First-principles data

ordered Ba0.5Ca0.5VO3 (P4/mmm) | SevenNet-0 (machine-learned potential) (remark: without LO-TO splitting) | highest Γ-point phonon frequency 568 cm-1
Eu2HgAl (Fm-3m) | PET-OMat-S (machine-learned potential) (remark: without LO-TO splitting) | highest Γ-point phonon frequency 162 cm-1